DFT results

Crystal & Case & Functional & Remark & Lowest defect formation energy over all sites, charge state +2 [eV] \\
\hline
V_O in amorphous In-Ga-Zn-O (In:Ga:Zn = 1:2:1 at. ratio) & 171-atom sample no. 8, Fermi level at the conduction band minimum, against ½O2 & HSE06 (relaxed in HSE06) & a learned potential made the glass; not checked against measurements; corrected for the glass's own relaxation & 2.84 \\